{"compound": "silicon (Si)", "system": "Ge_Si–Au_Si, charge 0, spin 3/2, about C3v symmetry", "method": "DD-PBE0 on HSE06 geometries", "remark": "the ground state is unsure", "net unpaired spin on all gold atoms combined [electrons]": 0.50, "net unpaired spin on all germanium atoms combined [electrons]": 0.28, "net unpaired spin on all silicon atoms combined [electrons]": 2.23}